La2MgO4 in Pbam, (201) surface
functional: r2SCAN
surface energy: 0.6 J/m2

Ga4Zn3CuBa16N16(110) slab in Pmmm
functional: r²SCAN+rVV10
surface energy: 0.6 J/m2

GaBaC3(0001) slab in P6/mmm
functional: r2SCAN
surface energy: 0.5 J/m2

Ti3Mo4C7 in P3m1, (01-16) surface
functional: r2SCAN
surface energy: 2.8 J/m2

ErZr2TaRu4 in P4/mmm, (113) surface
functional: r2SCAN
surface energy: 2.3 J/m2

Ni4FeGd(10-10) slab in P6/mmm
functional: r2SCAN
surface energy: 2.0 J/m2

SnSb4As3(10-14) slab in R3m
functional: r2SCAN
surface energy: 0.2 J/m2

TiAuTl in F-43m, (211) surface
functional: r2SCAN
remark: may be polar
surface energy: 1.2 J/m2

Cs2ZrO3 (cesium zirconate) in Cmcm, (311) face
functional: r²SCAN+rVV10
surface energy: 0.6 J/m2

Ac2O2S(01-11) slab in P-3m1
functional: r2SCAN
surface energy: 0.6 J/m2

V2S5 (vanadium pentasulfide) in Fdd2, (110) face
functional: r2SCAN
remark: perhaps lowered by a distortion
surface energy: 0.1 J/m2

CaPr3Zn2 in P4/mmm, (001) surface
functional: r2SCAN
surface energy: 0.6 J/m2

Al2BeTe4(131) slab in Amm2
functional: r²SCAN+rVV10
surface energy: 0.4 J/m2

Rh2Si(100) slab in Fm-3m
functional: r2SCAN
surface energy: 2.2 J/m2

Cu4TlCs3Ge4Se12(101) slab in P4cc
functional: r2SCAN
surface energy: 0.2 J/m2

MgLa2C4(111) slab in P4/mbm
functional: r2SCAN
surface energy: 1.1 J/m2

HfZrRuPtSb2 in Pmm2, (011) surface
functional: r2SCAN
remark: may be polar
surface energy: 1.7 J/m2

Cs2MgSnTe4 in C2/c, (10-1) surface
functional: r²SCAN+rVV10
surface energy: 0.2 J/m2

Mn3Bi2Sb in P63/mmc, (21-30) surface
functional: r2SCAN
surface energy: 0.8 J/m2

Al2SnSe in I-42d, (211) surface
functional: r2SCAN
surface energy: 0.6 J/m2

WO3 (tungsten trioxide) in P2_1/c, (102) face
functional: r2SCAN
surface energy: 0.5 J/m2

GaNi4Zr4Ge2As(001) slab in I-42m, no spin
functional: r2SCAN
remark: may be polar
surface energy: 2.1 J/m2

Bi2SeS2(0001) slab in R3m
functional: r²SCAN+rVV10
surface energy: 0.1 J/m2

ZnCo7B4(113) slab in Amm2
functional: r2SCAN
surface energy: 2.4 J/m2

CdAs2 (cadmium diarsenide) in Pna2_1, (100) face
functional: r2SCAN
surface energy: 0.3 J/m2

PbRbAt3(10-11) slab in R3c
functional: r²SCAN+rVV10
remark: perhaps lowered by a distortion
surface energy: 0.2 J/m2

CoMnSi4(211) slab in Cmce, no spin
functional: r2SCAN
surface energy: 2.0 J/m2

ScNi8Ca3O16(20-1) slab in Pm
functional: r2SCAN
surface energy: 1.9 J/m2

ordered MnCoGe0.25Si0.75(112) slab in Pm
functional: r2SCAN
surface energy: 2.0 J/m2

AgTaO3 in R-3c, (10-11) surface
functional: r2SCAN
remark: may be polar
surface energy: 1.4 J/m2

Pt4BeS5(201) slab in P4_2/m
functional: r2SCAN
remark: may be polar
surface energy: 0.9 J/m2

SnHgAgBa4Sb(01-18) slab in R3m
functional: r²SCAN+rVV10
remark: may be polar
surface energy: 0.6 J/m2